Calculations on the transfer of CH3N(CH3)CH2CHN(CH3)CH3 from adsorbed Ni(CH3N(CH3)CH2CHN(CH3)CH3) onto the Al-terminated NiAl(100) surface leaving Ni as an adatom with rev-vdW-DF2 yield a dTS(Ni-N), breaking bond of 2.09 angstrom, a transition-state imaginary-mode wavenumber with immobile slab atoms, sign dropped of 28 1/cm, a net charge on the adsorbate at the saddle point (Bader partitioning) of -1.64 e and a ΔE_ZPE‡ for the forward reaction of -0.03 eV.
With r2SCAN + T-matrix and Boltzmann transport, we obtain for Co_Ge in Ge-I (neutral charge state, 1 unpaired electron, defect concentration 1 × 10²⁰ cm⁻³) (remark: this method missed its lab check; leaves out scattering by the defect's spin or reorientation) a mean phonon-defect scattering rate τ⁻¹ at a frequency of 0.5 THz of 0.14 ns⁻¹, a mean phonon-defect scattering rate τ⁻¹ at a frequency of 1 THz of 2.9 ns⁻¹, a mean phonon-defect scattering rate τ⁻¹ at a frequency of 1.5 THz of 36 ns⁻¹, a mean phonon-defect scattering rate τ⁻¹ at a frequency of 2 THz of 63 ns⁻¹, a mean phonon-defect scattering rate τ⁻¹ at a frequency of 3 THz of 56 ns⁻¹ and a mean phonon-defect scattering rate τ⁻¹ at a frequency of 4 THz of 16 ns⁻¹.